Computed values

NH2/NH-terminated β-Si3N4(0001) with 6.0 NH2 nm⁻² and 6.0 NH nm⁻², O atom (bonded to C and Hf; accepting an H bond from N; one of 4 alike) of intact adsorbed Hf(OiPr)4, coverage = 0.67/nm2 by r²SCAN ΔSCF on r²SCAN+rVV10 geometries (remark: its lab check passed, but had no case like this) → core-level O 1s binding energy (from the vacuum level of the adsorbate-free surface, calibrated to one measured line) 534.94 eV
a-SiO2 (4.1 OH/nm²), surface O atom (bonded to Si, and to Mo of the adsorbate; 0.5 Å below the adsorbate-free surface's top heavy atom; one of 2 alike) beside the adsorbed product of the step O-H* + O-MoOCl3* → (O)2MoOCl2* + HCl (earlier: MoOCl4 binds at O-H and loses Cl as HCl), coverage = 0.69/nm2 by HSE06 ΔSCF on r²SCAN+rVV10 geometries (remark: its lab check passed, but had no case like this; one small patch, and a learned potential made the glass; the surface is metastable, as it has a lower form; the product may have lower forms) → core-level O 1s binding energy (from the vacuum level of the adsorbate-free surface, calibrated to one measured line) 537.80 eV, core-level O 1s binding-energy shift (relative to the substrate's own line) -0.37 eV
amorphous Al2O3 on the (001) surface of SnO, mean line of the regular O atoms inside the SnO in a stack by r²SCAN ΔSCF on HSE06+D3(BJ) geometries (remark: one small model of the interface) → core-level O 1s binding energy (from the valence band maximum of SnO, calibrated to one measured line) 530.49 eV
fluorinated wurtzite ZnO(10-10), with 11.9 F per nm², surface O atom (bonded to 3 Zn; 1.8 Å below the surface's top heavy atom; one of 4 alike) by HSE06 ΔSCF on r²SCAN+rVV10 geometries (remark: its lab check passed, but had no case like this; the surface is metastable, as it has a lower form) → core-level O 1s binding energy (from the vacuum level, calibrated to one measured line) 536.55 eV, core-level O 1s binding-energy shift (relative to the substrate's own line) -0.70 eV
amorphous HfO2 with 6.7 OH per nm², O atom (bonded to C, and to Hf of the surface) of intact adsorbed EtCOOH, coverage 0.84 per nm² by r²SCAN ΔSCF on r²SCAN+rVV10 geometries (remark: its lab check passed, but had no case like this; one small patch, and a learned potential made the glass) → core-level O 1s binding energy (from the vacuum level of the adsorbate-free surface, calibrated to one measured line) 537.32 eV, core-level O 1s binding-energy shift (relative to the substrate's own line) 2.97 eV, initial-state part of the O 1s shift (relative to the substrate's own line) 1.77 eV, final-state (screening) part of the O 1s shift (relative to the substrate's own line) 1.20 eV
a-HfO2 and a-SiO2 between two TiN(001) electrodes (+1.7 O/nm²), mean line of the regular O atoms 3 to 5.5 Å from the metal in the amorphous HfO2 in a stack by PBEsol ΔSCF on r²SCAN geometries (remark: one small model of the interface; the oxide's binding energies are probably too high) → core-level O 1s binding energy (from the Fermi level, calibrated to one measured line) 531.33 eV
OH/H-terminated Si(100)-(2×1) (one of each per dimer, all OH on the same side of the dimer row), surface O atom (bonded to Si, and to Hf of the adsorbate; 0.2 Å above the adsorbate-free surface's top heavy atom) beside reacted Hf(NEtMe)4 (turned into C12H33HfN4 (with H from the slab, on O)), coverage = 0.42/nm2 by HSE06 ΔSCF on r²SCAN+rVV10 geometries (remark: its lab check passed, but had no case like this; other products may be lower) → core-level O 1s binding energy (from the vacuum level of the adsorbate-free surface, calibrated to one measured line) 534.61 eV
amorphous InGaZnO4 with 6.9 OH per nm², surface O atom (bonded to H and Zn, and to Al of the adsorbate; donating an H bond to O; 1.3 Å below the adsorbate-free surface's top heavy atom) beside reacted AlMe3 (split into C2H6Al (on O) and CH3 (on Ga)), coverage 0.86 per nm² by HSE06 ΔSCF on r²SCAN+rVV10 geometries (remark: its lab check passed, but had no case like this; one small patch, and a learned potential made the glass; the surface is metastable, as it has a lower form; other products may be lower) → core-level O 1s binding energy (from the vacuum level of the adsorbate-free surface, calibrated to one measured line) 535.81 eV, core-level O 1s binding-energy shift (relative to the substrate's own line) 1.28 eV